compound  case  functional  remark  net spin moment of the cell at charge -2 [μ_B]  shortest interatomic distance from the C atom to a bonded neighbour, O, charge state -2 [angstrom]  atomic charge of C in the intrinsic atomic orbital basis, charge state -2 [e]
C on Si's site near the interface of SiO2 on the polar faces of 4H-SiC  1.3 Å into the amorphous SiO2 from interface 2, the C face, (000-1), of 4H-SiC against SiO2, at a site bonded to 4 O  HSE  one site in one model; involves a charge that breaks a bond of the interface's own  0.00  1.248  0.79